r2SCAN on HSE06 geometries gives an oxygen-site vacancy in monoclinic ZrHfO<sub>4</sub> in Pc, No. 7 (polar orthorhombic phase, Hf and Zr in alternate (001) planes, charge -1, spin 1/2, on the O site with 2 Hf and 2 Zr at a mean 2.19 Å, about C1 symmetry, nucleus: O with 2 Hf at 2.04 to 2.12 Å and 1 Zr at 2.15 Å, 4.39 Å from the atom with the most spin) (remark: in a test radical the isotropic part was over 25% off the all-electron value) a ¹⁷O isotropic hyperfine coupling constant of -8.74 MHz and an axial component of the ¹⁷O hyperfine tensor, (A∥ − A<sub>iso</sub>)/2 of -2.18 MHz. PBE0-D3(BJ)//ωB97X-D3(BJ) gives gaseous CrO2Br⁺ (singlet, cation of: bromodioxochromium) (remark: a ground state's spin is unsure) a S–T gap E<sub>triplet</sub> − E<sub>singlet</sub> (without ZPVE) of 0.09 eV. r2SCAN ΔSCF on r2SCAN+rVV10 geometries gives an O atom (in H3OSi; bonded to H and Si; accepting an H bond from O, donating an H bond to O) of the adsorbed product of the step O-SiH2I* + H2O → O-SiH2(OH)* + HI (earlier: SiH2I2 binds at O-H and loses I as HI) on α-cristobalite SiO<sub>2</sub>(101) with 4.9 Q³ silanols/nm² (coverage 0.61 × 10¹⁴ cm⁻²) (remark: its lab check passed, but had no case like this; the product may have lower forms) an O 1s core-electron binding energy (CEBE) from the adsorbate-free substrate's vacuum level on a scale anchored to one measured line of 538.41 eV, an E<sub>B</sub>(O 1s) − E<sub>B</sub>(substrate O 1s) of 0.44 eV, a ΔBE_initial(O 1s) vs. substrate peak of -0.01 eV and a screening component of the substrate-referenced oxygen 1s binding-energy shift of 0.45 eV. r2SCAN on r2SCAN+rVV10 geometries gives a surface Cu atom (bonded to 9 Cu, and to Cl and Al of the adsorbate; 0.1 Å above the adsorbate-free surface's top heavy atom; one of 2 alike) beside intact adsorbed AlCl3 on bare Cu(111) (coverage 1.14 per nm²) a net Bader charge of the copper atom in the ground state of 0.04 e and a final-state partial charge on Cu from Bader analysis, including the charge of the core hole of 0.56 e. r2SCAN meta-GGA gives Al-Sc divacancy in Al3Sc in Pm-3m (remark: this method missed its lab check on diffusion in compounds; a lower path may exist) a migration energy of 1.90 eV and a diffusion activation energy Q, E<sub>f</sub> + E<sub>m</sub>, stoichiometric composition at 300 °C of 4.44 eV. r2SCAN with spin–orbit coupling gives tetragonal Ga<sub>4</sub>Ba in I4/mmm, No. 139 (after r2SCAN structural relaxation) a ρλ along the a axis at constant λ of 17.7 ×10⁻¹⁶ Ω m², a c-axis ρ₀λ figure of merit in the constant-mean-free-path approximation of 33.6 ×10⁻¹⁶ Ω m² and a resistivity-mean free path product ρλ in the constant-λ approximation (from the orientationally averaged conductivity) of 21.0 ×10⁻¹⁶ Ω m². HSE06 on r2SCAN+rVV10 geometries predicts that perovskite-type CaTiO<sub>3</sub> in which magnesium replaces 1 of the titanium atoms and lanthanum replaces 2 of the calcium atoms in 8 formula units (stress-free P1 structure, lowest-energy arrangement identified) (remark: not checked against measurements) has a computed bandgap energy of 3.9 eV. LAK on r2SCAN geometries predicts that an O atom (neighbours Ga at 1.75 Å (which has 4 O), Zn at 1.90 Å (4 O), In at 2.16 Å (4 O); 3.3 Å from the defect) at an O vacancy holding one H (charge -1; as H on metal; the missing O was bonded to 2 In and 2 Zn; nearest metals In at 1.7 Å, Zn at 1.8 Å, In at 2.1 Å, Zn at 2.3 Å and Ga at 3.4 Å) in low-density a-InGaZnO<sub>4</sub> model with ρ = 5.24 g·cm⁻³ (remark: such values missed their lab check; a learned potential made the glass; it may ionize in a larger cell; metals trap two of the electrons, and in HSE06 such forms are almost never as stable as charge +1) has a C_Q(¹⁷O) of 4.29 MHz and a quadrupolar asymmetry of 0.60. r2SCAN + transition-state theory predicts that H interstitial in amorphous Ga-Zn-O (Ga:Zn = 1:5) (simulation cell of 150 atoms, sample ID 1) (remark: a learned potential made the glass; the activation energy is too high, to judge by measurements) has a log10 of the defect diffusion coefficient in cm²/s at 100 °C, with the Fermi level at the CBM and trapping at charge -1 of -18.4, a log10 of the defect diffusion coefficient in cm²/s at 200 °C, with the Fermi level at the CBM and trapping at charge -1 of -14.7, a log10 of the defect diffusion coefficient in cm²/s at 300 °C, with the Fermi level at the CBM and trapping at charge -1 of -12.2 and a log10 of the defect diffusion coefficient in cm²/s at 400 °C, with the Fermi level at the CBM and trapping at charge -1 of -10.6. harmonic transition-state theory on RPBE//rev-vdW-DF2 predicts that the elementary step Mo(NH<sub>3</sub>)(CO)* → Mo(CO)* + NH<sub>3</sub>* on the Mo/N termination of β-Mo<sub>2</sub>N(001) (remark: the program warned about an electronic state) has a log10 of the backward rate constant in site⁻¹ s⁻¹ at 300 °C and unit coverages of 5.8. r2SCAN with HSE06 band edges gives the oxygen interstitial in rutile MgF<sub>2</sub> (chemical potentials referenced to the elemental phases) (remark: a lower state may be missing; not checked against measurements) a ΔH<sub>f</sub> (E<sub>F</sub> = E<sub>VBM</sub> + E<sub>g</sub>/2) of 3.58 eV and a thermodynamically stable charge state at E<sub>F</sub> = E<sub>VBM</sub> + E<sub>g</sub>/2 of -1 e. r2SCAN+rVV10 gives polar orthorhombic (Pca21) Hf<sub>0.25</sub>Zr<sub>0.75</sub>O<sub>2</sub> with Sc on 6.25% of the cation sites and compensating vacancies on 1.56% of the O sites (no applied stress, random alloy modelled by one Zr<sub>23</sub>Hf<sub>7</sub>Sc<sub>2</sub>O<sub>63</sub> SQS, single-domain, axis convention: 1 the longest axis, 3 parallel to P on the fluorite-referenced branch) (remark: not checked against measurements) a piezoelectric modulus e<sub>33</sub> of -1.38 C m⁻², a piezoelectric modulus e<sub>31</sub> of -1.35 C m⁻², a piezoelectric modulus e<sub>32</sub> of -1.63 C m⁻², a piezoelectric modulus e<sub>15</sub> of -0.20 C m⁻² and a piezoelectric modulus e<sub>24</sub> of 0.68 C m⁻².